Computed values

Calculations on MoReAl$_2$ (space group P4mm) with DFT-PBE yield a ΔE$_f$ of -0.29 eV per atom.